Computed values

1. reaction chain-C6* → CCCC* + C2* on Ni-terminated δ-Ni2Si(100) (axes b < a < c), chain-C6: a chain of bare carbon atoms: rev-vdW-DF2 d(C–C) at the saddle point for the bond being cleaved 2.06 Å, magnitude of the TS imaginary frequency with the slab atoms held fixed 402 cm^-1, Q_ads^TS (Bader, net) -3.29 e, zero-point energy correction to the forward activation energy -0.04 eV
2. dissociation step *CH2C(C)CH → *CH2CC + *CH on O/Ru(0001) with 3.9 O atoms per nm² already on the surface, A = 1.02 nm²: rev-vdW-DF2 d(C–C) at the saddle point for the bond being cleaved 1.90 Å, magnitude of the TS imaginary frequency with the slab atoms held fixed 420 cm^-1, Q_ads^TS (Bader, net) -0.88 e, zero-point energy correction to the forward activation energy -0.08 eV
3. surface reaction CHCHCHC_ads → CHCHCH_ads + C_ads on Si-terminated WSi2(112) in the tetragonal phase: rev-vdW-DF2 (remark: the surface itself rearranges; the barrier may be too low, as DFT didn't follow the whole path; a much lower path may exist) d(C–C) at the saddle point for the bond being cleaved 2.34 Å, magnitude of the TS imaginary frequency with the slab atoms held fixed 122 cm^-1, Q_ads^TS (Bader, net) -3.15 e, zero-point energy correction to the forward activation energy -0.07 eV
4. the reaction C2H2* → 2 CH* on Si-terminated C49-TiSi2(021) (axes a < c < b): rev-vdW-DF2 d(C–C) at the saddle point for the bond being cleaved 1.89 Å, magnitude of the TS imaginary frequency with the slab atoms held fixed 453 cm^-1, Q_ads^TS (Bader, net) -2.46 e, zero-point energy correction to the forward activation energy -0.10 eV
5. the reaction C2H5* → CH3* + CH2* on Ru/Si-terminated CsCl-type RuSi(110): rev-vdW-DF2 d(C–C) at the saddle point for the bond being cleaved 2.00 Å, magnitude of the TS imaginary frequency with the slab atoms held fixed 536 cm^-1, Q_ads^TS (Bader, net) -0.69 e, zero-point energy correction to the forward activation energy -0.11 eV
6. the reaction CH3C(O)CHC(CH2)O* → CH3C(CH)O* + CH2CO* on Si-terminated MnP-type RhSi(011) (axes b < a < c): rev-vdW-DF2 d(C–C) at the saddle point for the bond being cleaved 2.13 Å, magnitude of the TS imaginary frequency with the slab atoms held fixed 263 cm^-1, Q_ads^TS (Bader, net) -1.91 e, zero-point energy correction to the forward activation energy -0.05 eV
7. the reaction CHC(C)CH* → CHCC* + CH* on Mo(111): rev-vdW-DF2 (remark: the barrier may be too low, as DFT didn't follow the whole path) d(C–C) at the saddle point for the bond being cleaved 2.07 Å, magnitude of the TS imaginary frequency with the slab atoms held fixed 327 cm^-1, Q_ads^TS (Bader, net) -2.48 e, zero-point energy correction to the forward activation energy -0.08 eV
8. reaction C2H6* → 2 CH3* on Al-terminated θ-CuAl2(001): rev-vdW-DF2 d(C–C) at the saddle point for the bond being cleaved 2.19 Å, magnitude of the TS imaginary frequency with the slab atoms held fixed 636 cm^-1, Q_ads^TS (Bader, net) -0.51 e, zero-point energy correction to the forward activation energy -0.15 eV
9. splitting of CHCHC* into co-products CHC* and CH* on the (111) face of iridium: rev-vdW-DF2 d(C–C) at the saddle point for the bond being cleaved 2.00 Å, magnitude of the TS imaginary frequency with the slab atoms held fixed 525 cm^-1, Q_ads^TS (Bader, net) -0.63 e, zero-point energy correction to the forward activation energy -0.12 eV
10. CCN* dissociation into CN* and C* on the Si-terminated IrSi(011) surface (lattice parameters b < a < c): rev-vdW-DF2 d(C–C) at the saddle point for the bond being cleaved 2.06 Å, magnitude of the TS imaginary frequency with the slab atoms held fixed 307 cm^-1, Q_ads^TS (Bader, net) -1.74 e, zero-point energy correction to the forward activation energy -0.05 eV
11. dissociation of an adsorbed C6 chain into CCCCC* and C* on the Al-terminated RuAl(100) surface, chain-C6: a chain of bare carbon atoms: rev-vdW-DF2 d(C–C) at the saddle point for the bond being cleaved 2.10 Å, magnitude of the TS imaginary frequency with the slab atoms held fixed 267 cm^-1, Q_ads^TS (Bader, net) -4.19 e, zero-point energy correction to the forward activation energy -0.04 eV
12. elementary step CH2C* + * → CH2* + C* on W(110): rev-vdW-DF2 d(C–C) at the saddle point for the bond being cleaved 2.00 Å, magnitude of the TS imaginary frequency with the slab atoms held fixed 471 cm^-1, Q_ads^TS (Bader, net) -1.53 e, zero-point energy correction to the forward activation energy -0.08 eV
13. splitting of CHCHCCO* into co-products C2H2* and CCO* on the (111) face of copper: rev-vdW-DF2 d(C–C) at the saddle point for the bond being cleaved 2.06 Å, magnitude of the TS imaginary frequency with the slab atoms held fixed 360 cm^-1, Q_ads^TS (Bader, net) -0.92 e, zero-point energy correction to the forward activation energy -0.07 eV
14. reaction CCHCHCHC* → CHCHCHC* + C* on Si-terminated ZrSi2(021) (axes c < a < b): rev-vdW-DF2 d(C–C) at the saddle point for the bond being cleaved 2.18 Å, magnitude of the TS imaginary frequency with the slab atoms held fixed 209 cm^-1, Q_ads^TS (Bader, net) -4.11 e, zero-point energy correction to the forward activation energy -0.06 eV
15. the reaction CH2CCCH* → CH2CC* + CH* on Rh(211): rev-vdW-DF2 d(C–C) at the saddle point for the bond being cleaved 1.90 Å, magnitude of the TS imaginary frequency with the slab atoms held fixed 472 cm^-1, Q_ads^TS (Bader, net) -0.64 e, zero-point energy correction to the forward activation energy -0.06 eV
16. breakdown of CHCCH already adsorbed on Ni/Si-terminated NiSi(111) into CHC* and CH*: rev-vdW-DF2 (remark: the barrier may be too low, as DFT didn't follow the whole path) d(C–C) at the saddle point for the bond being cleaved 2.10 Å, magnitude of the TS imaginary frequency with the slab atoms held fixed 302 cm^-1, Q_ads^TS (Bader, net) -3.15 e, zero-point energy correction to the forward activation energy -0.07 eV
17. elementary step CH2CNCH2* + * → CH2NC* + CH2* on Si-terminated CoSi2(111): rev-vdW-DF2 d(C–C) at the saddle point for the bond being cleaved 2.01 Å, magnitude of the TS imaginary frequency with the slab atoms held fixed 156 cm^-1, Q_ads^TS (Bader, net) -2.02 e, zero-point energy correction to the forward activation energy -0.05 eV
18. the reaction CCCC* → 2 C2* on Si-terminated tetragonal MoSi2(112): rev-vdW-DF2 (remark: the saddle has no imaginary mode on a rigid slab; the surface itself rearranges; the barrier may be too low, as DFT didn't follow the whole path) d(C–C) at the saddle point for the bond being cleaved 2.74 Å, Q_ads^TS (Bader, net) -4.68 e, zero-point energy correction to the forward activation energy -0.12 eV
19. splitting of CHC(C)NCHC* into co-products CCHNCC* and CH* on the (111) face of nickel: rev-vdW-DF2 d(C–C) at the saddle point for the bond being cleaved 1.94 Å, magnitude of the TS imaginary frequency with the slab atoms held fixed 437 cm^-1, Q_ads^TS (Bader, net) -1.20 e, zero-point energy correction to the forward activation energy -0.06 eV
20. the reaction CCCCC* → CCC* + C2* on Si-terminated NiSi2(111): rev-vdW-DF2 (remark: the surface itself rearranges) d(C–C) at the saddle point for the bond being cleaved 2.17 Å, magnitude of the TS imaginary frequency with the slab atoms held fixed 332 cm^-1, Q_ads^TS (Bader, net) -4.18 e, zero-point energy correction to the forward activation energy -0.04 eV